Calculated properties

crystal  symmetry  system  theory  remark  calculated smallest direct gap [eV]
CS2  Pbcn  -  r2SCAN+D3(BJ)  -  3.165
Co4P4Se3S  R3  on the lattice of Rh4P4Se3S  GW (G0W0@PBEsol)  -  1.412
BiSe2  #2  at 2 GPa  rVV10  -  0.262
Cu2GeO3  Cm  -  HSE  doubtful  0.480